According to r²SCAN, Ni8Ga in I4/mmm has a width of hyperbolic range of 0.00 eV and a mean interband ε2 from 800 to 2500 nm of 41.
According to r²SCAN, Sn₄AlPd₂ in R-3m has a width of hyperbolic range of 0.00 eV and a mean interband ε2 from 800 to 2500 nm of 53.
At the r²SCAN level, Sn₄ZnIr₃La₂ in P-4m2 shows a width of hyperbolic range of 0.00 eV and a mean interband ε2 from 800 to 2500 nm of 32.
At the r²SCAN level, Zn₅Au₅La₂ in Pmmm shows a width of hyperbolic range of 0.00 eV and a mean interband ε2 from 800 to 2500 nm of 42.
At the r²SCAN level, Y2ZrIr2 in Immm shows a width of hyperbolic range of 0.00 eV and a mean interband ε2 from 800 to 2500 nm of 39.
According to r²SCAN, AlCu₂La in P6₃/mmc has a width of hyperbolic range of 0.00 eV and a mean interband ε2 from 800 to 2500 nm of 38.
According to r²SCAN, SnInPdMg in P3m1 has a width of hyperbolic range of 0.00 eV and a mean interband ε2 from 800 to 2500 nm of 18.
According to r²SCAN, Pd₈Ta in I4/mmm has a width of hyperbolic range of 0.00 eV and a mean interband ε2 from 800 to 2500 nm of 39.
At the r²SCAN level, Al₃PdSr₂ in R-3m shows a width of hyperbolic range of 0.00 eV and a mean interband ε2 from 800 to 2500 nm of 34.
At the r²SCAN level, ordered Mg₃In₀.₂₅Ga₀.₇₅ in P4/mmm shows a width of hyperbolic range of 0.00 eV and a mean interband ε2 from 800 to 2500 nm of 40.
At the r²SCAN level, Zr3SbN in Cmcm shows a width of hyperbolic range of 0.00 eV and a mean interband ε2 from 800 to 2500 nm of 36.
According to r²SCAN, Zn₄Ag₂Ca₃ in C2/m has a width of hyperbolic range of 0.00 eV and a mean interband ε2 from 800 to 2500 nm of 39.
According to r²SCAN, Ga₅Cu₂Y₄ in P2/m has a width of hyperbolic range of 0.00 eV and a mean interband ε2 from 800 to 2500 nm of 36.
According to r²SCAN, Zn₈MgLa₃ in R3m has a width of hyperbolic range of 0.00 eV and a mean interband ε2 from 800 to 2500 nm of 68.
At the r²SCAN level, Ti3NbN in C2/m shows a width of hyperbolic range of 0.00 eV and a mean interband ε2 from 800 to 2500 nm of 45.
At the r²SCAN level, InAuLu in P-62m shows a width of hyperbolic range of 0.26 eV and a mean interband ε2 from 800 to 2500 nm of 26.
According to r²SCAN, Zn₄PtPdTi₂ in P-4m2 has a width of hyperbolic range of 0.00 eV and a mean interband ε2 from 800 to 2500 nm of 30.
According to r²SCAN, YPd2ZnGa2 in P-3m1 has a width of hyperbolic range of 0.00 eV and a mean interband ε2 from 800 to 2500 nm of 34.
According to r²SCAN, MgZrPd in P-62m has a width of hyperbolic range of 0.00 eV and a mean interband ε2 from 800 to 2500 nm of 42.
According to r²SCAN, Al₃PtSc₂ in R-3m has a width of hyperbolic range of 0.00 eV and a mean interband ε2 from 800 to 2500 nm of 37.
According to r²SCAN, Sc5Rh4Al in P4/mmm has a width of hyperbolic range of 0.00 eV and a mean interband ε2 from 800 to 2500 nm of 42.
According to r²SCAN, GaCu₂La in R-3m has a width of hyperbolic range of 0.00 eV and a mean interband ε2 from 800 to 2500 nm of 33.
At the r²SCAN level, AuPt₂Ca₃ in P4/mmm shows a width of hyperbolic range of 0.00 eV and a mean interband ε2 from 800 to 2500 nm of 26.
At the r²SCAN level, Pt₄ZrMg₃ in Pmma shows a width of hyperbolic range of 0.00 eV and a mean interband ε2 from 800 to 2500 nm of 45.